The (010) surface of RbHTe2O6F2 (P1) was studied in r2SCAN+rVV10 (remark: may be polar), where its surface formation energy equals 0.77 J/m^2.
Within r2SCAN+rVV10, the (001) facet of tetragonal CsLi2Ba2Pt2 intermetallic (I4/mmm, #139) is found to have a surface formation energy of 0.10 J/m^2.
Within DFT (r2SCAN), the (11-1) facet of edgarbaileyite (Hg6Si2O7) is found to have a surface formation energy of 0.37 J/m^2.
the (11-1) monoclinic Na6Mg3Si4Se12 surface (P2, #3) was studied in r2SCAN+rVV10, where its surface formation energy equals 0.52 J/m^2.
The (010) facet of orthorhombic calcium copper gold germanide (Ca3CuAu6Ge4) (Imm2, #44) was studied in DFT (r2SCAN), where its surface formation energy equals 0.88 J/m^2.
Within DFT (r2SCAN), the (001) monoclinic Zn8Al8BiAs7S8 surface (Cm, #8) (remark: may be polar) is found to have a surface formation energy of 0.56 J/m^2.
the (10-12) hexagonal Ca3TeSe2 surface (P63/mmc, #194) was studied in r2SCAN+rVV10, where its surface formation energy equals 0.83 J/m^2.
The (11-23) facet of rhombohedral platinum tin iodide (PtSnI6) (R-3, #148) was studied in r2SCAN+rVV10 (remark: may be polar), where its surface formation energy equals 0.28 J/m^2.
The (001) facet of orthorhombic magnesium titanium tin selenide (Mg2TiSn2Se8) (P212121, #19) was studied in DFT (r2SCAN), where its surface formation energy equals 0.20 J/m^2.
the (110) A15 Mo3Ge surface was studied in DFT (r2SCAN), where its surface formation energy equals 2.48 J/m^2.
Within r2SCAN+D4, the (10-11) trigonal Bi4GeTe4 surface (P-3m1, #164) is found to have a surface formation energy of 0.44 J/m^2.
The (112) facet of orthorhombic rhenium cobalt boride (ReCoB) (Pnma, #62) (non-spin-polarized) was studied in DFT (r2SCAN), where its surface formation energy equals 2.88 J/m^2.